Computed values

InGaSeTe (R3m), +1.5% biaxial strain in the (0001) plane by PBEsol+D3(BJ) → energy relative to the unstrained structure 2.863 meV/atom, mean biaxial stress (tension positive) 1.187 GPa